Computed values

1. (0001)-oriented α-Al2O3 with its surface hydroxylated to 15.3 bridging OH per nm², Cl atom (in Cl3W; bonded to W; accepting an H bond from O; one of 3 alike) of the adsorbed product of the step O-H* + O-WCl4* → (O)2WCl3* + HCl (earlier: WCl5 binds at O-H and loses Cl as HCl), 0.73 nm⁻² coverage: r2SCAN on r2SCAN+rVV10 geometries (remark: the product may have lower forms; less sure, as electrons probably drifted into a level that the hole pulls down) Bader charge of Cl with the core hole (hole charge included) 0.05 e, Bader electrons gained by the adsorbate upon core-hole creation (overestimates the charge transfer) 0.28
2. zinc-blende InP (F-43m), As on In's site, charge +1, spin 1/2, about Td symmetry, nucleus: In with 4 P at 2.56 to 2.57 Å, 6.5 Å from the atom with the most spin, mean of 12 alike: r2SCAN on HSE06 geometries atomic spin population (Voronoi partitioning) 0.002 electrons